Simulation summary

Formula	Case	Functional	Remark	Result
3H-decorated Si vacancy near the Si₄O₅N₂/Si(001) interface	3.4 Å into the Si from interface 1	DFT-HSE06	one site in one model; this method missed its lab check	A_iso(29Si) of the atom with the highest spin population, q = 0 -285.3 MHz
a Ge vacancy near the interface of SiO2 on Si0.75Ge0.25(110) strained to Si	8.7 Å into the Si0.75Ge0.25 from interface 1, at a site bonded to 2 Ge + 2 Si	DFT-HSE06	one site in one model; this method missed its lab check	A_iso(29Si) of the atom with the highest spin population, q = -1 -401.9 MHz
an N vacancy near the interface of Si3N4 on Si(111)	0.8 Å into the amorphous Si3N4 from interface 1, at a site bonded to 3 Si	DFT-HSE06	one site in one model; this method missed its lab check	A_iso(29Si) of the atom with the highest spin population, q = 0 -204.1 MHz
Hf on Si's site near the interface of HfO2 on Si(001)	1.3 Å into the Si from interface 2, the lower (001) face of Si against HfO2, at a site bonded to 4 Si	DFT-HSE06	one site in one model; this method missed its lab check	A_iso(29Si) of the atom with the highest spin population, q = -1 11.0 MHz
missing oxygen atom near the interface of o-HfO₂(100) on a-SiO₂	3.3 Å into the amorphous SiO2 from interface 2, at a site bonded to 2 Si	DFT-HSE06	one site in one model; this method missed its lab check	A_iso(29Si) of the atom with the highest spin population, q = +1 -272.5 MHz